Calculated properties

crystal, case, theory, remark, segregation energy from the sixth atomic layer to the second atomic layer (a fourfold site) (negative if favourable) [eV], segregation energy from the sixth atomic layer to the second atomic layer (a threefold site) (negative if favourable) [eV], "layer-6-to-layer-4 segregation energy, negative values favour segregation [eV]"
clean GaAs(111)A-(2×2) surface, "neutral P atom on As's site, A = 1.66 nm² per surface cell", r2SCAN+rVV10, this method missed its lab check, 0.13, 0.20, 0.04
clean GaAs(001)-β2(2×4), "neutral Be atom on Ga's site, 2.55 nm² cell", RPBE//r2SCAN+rVV10, r2SCAN+rVV10 missed its lab check; a carrier lies partly on the slab's underside; may include the trapping of the dopant's carrier, 0.55, 0.24, 0.10